PBEsol (partly with r2SCAN force constants) + T-matrix and Boltzmann transport run on 4H-SiC in P63mc, Mo on C's site, 4H polytype, hexagonal (h) C site, neutral, Mo relaxed off the site, like an interstitial beside a vacancy, 1e20 defects/cm³ (remark: the same calculation in r2SCAN missed its lab check; from a small supercell, whose images affect the defect strongly) finished: mean inverse phonon lifetime at 2 THz from the defect mass difference alone = 0.92 ns⁻¹, mean inverse phonon lifetime at 3 THz from the defect mass difference alone = 6.8 ns⁻¹, mean inverse phonon lifetime at 4 THz from the defect mass difference alone = 42 ns⁻¹, mean inverse phonon lifetime at 6 THz from the defect mass difference alone = 300 ns⁻¹, mean inverse phonon lifetime at 8 THz from the defect mass difference alone = 77 ns⁻¹, mean inverse phonon lifetime at 12 THz from the defect mass difference alone = 77 ns⁻¹
r2SCAN + T-matrix and Boltzmann transport run on monoclinic Ga₂O₃, As_{Ga} defect, octahedral Ga site, +2 charge state, free-carrier scattering neglected, defect concentration 1×10²⁰ cm⁻³ (remark: this method missed its lab check on dopants that give free carriers; the longest shear waves are probably too slow) finished: mean inverse phonon lifetime at 1 THz from the defect mass difference alone = 0.00045 ns⁻¹
HSE06 (partly with r2SCAN force constants) + T-matrix and Boltzmann transport run on alpha-Al₂O₃ in R3̄c, No. 167, Ce_{Al} defect, +1 charge state, 1 × 10²⁰ defects per cm³, excluding phonon scattering by free carriers (remark: the same calculation in r2SCAN missed its lab check on dopants that give free carriers) finished: mean inverse phonon lifetime at 2 THz from the defect mass difference alone = 1.9 ns⁻¹, mean inverse phonon lifetime at 3 THz from the defect mass difference alone = 20 ns⁻¹, mean inverse phonon lifetime at 4 THz from the defect mass difference alone = 250 ns⁻¹, mean inverse phonon lifetime at 6 THz from the defect mass difference alone = 110 ns⁻¹, mean inverse phonon lifetime at 8 THz from the defect mass difference alone = 72 ns⁻¹, mean inverse phonon lifetime at 12 THz from the defect mass difference alone = 42 ns⁻¹